Simulation summary

compound; case; functional; remark; lower bound on log10 of the oxidized Cu:SiO2 uptake-rate ratio at 150 °C; lower bound on log10 of the oxidized Cu:SiO2 uptake-rate ratio at 250 °C; lower bound on log10 of the oxidized Cu:SiO2 uptake-rate ratio at 350 °C; upper limit of lg(R_Cu,ox/R_SiO2) at T = 150 °C; upper limit of lg(R_Cu,ox/R_SiO2) at T = 250 °C; upper limit of lg(R_Cu,ox/R_SiO2) at T = 350 °C
Cu with native oxide, represented by Cu2O(100) bearing 5.6 bridging OH/nm², compared to a-SiO2 bearing 4.1 OH/nm²; initial uptake of trichloro(cyclopentadienyl)hafnium with no inhibitor, P_prec = 10 Pa; transition-state theory on rev-vdW-DF2//r2SCAN+rVV10 (no better than guessing on published processes); "this method missed its lab check on sticking probabilities; first steps on ideal surfaces, not a film's selectivity; one patch of a glass that a learned potential made; the limits are for a further step that takes 1 s or no time; the slab has a lower form; this approach missed its lab check on selectivity; uptake on SiO2 may be too low"; 1.1; 1.0; 0.9; 2.3; 3.1; 3.6